Co9Ni4H3 (R-3m, No. 166) was studied in r²SCAN, where its formation energy equals 0.03 eV/atom.

Within r2SCAN+U, CrVMo2O6 (R3) is found to have a crystallographic density D_x of 5.94 g/cm^3 and a formation energy ΔE_cp relative to the most competing phases of 15 meV/atom.

PaF5 (P4/nbm, No. 125) was studied in r2SCAN+rVV10, where its magnetic moment per atom equals 0.00 μB/atom.

LiBaNbO4 (I-4, No. 82) was studied in r²SCAN, where its magnetic moment per atom equals 0.00 μB/atom.

Within r2SCAN+rVV10, Na2Be(CO3)2 (C2/c, No. 15) is found to have a mean atomic volume of 10.8 Å³ per atom.

Li4SrNi2N3 (R-3m, No. 166) was studied in the learned potential PET-OMATPES, at its own relaxed structure and not DFT's, where its MLIP-relaxed volume equals 12.48 Å³ per atom, its ML-potential energy of formation for structures optimised with the same potential equals -0.439 eV/atom and its ML-potential decomposition energy (negative if stable, all structures relaxed with the same potential) equals 62 meV/atom.

Within r2SCAN+rVV10, CsYMgTe2Se (Cmcm, No. 63) is found to have a magnetic moment per atom of 0.00 μB/atom.

PbFe2O4 (R3, No. 146) was studied in r2SCAN+U, where its magnetic moment per atom equals 0.00 μB/atom.